Computed values

At the DFT-r2SCAN level, Pb3ZnTi4O12 (lead zinc titanium oxide) in No. 146 shows a magnetic moment per atom of 0.00 Bohr magnetons per atom.
At the DFT-r2SCAN level, the Nb-Ru-Au compound NbRuAu in No. 51 shows a magnetic moment per atom of 0.00 Bohr magnetons per atom.
According to r2SCAN+rVV10, Na8Si(SO4)6 in No. 147 has a magnetic moment per atom of 0.00 Bohr magnetons per atom.
At the DFT-r2SCAN level, HfTi2N3 (hafnium titanium nitride) in No. 65 shows a magnetic moment per atom of 0.00 Bohr magnetons per atom.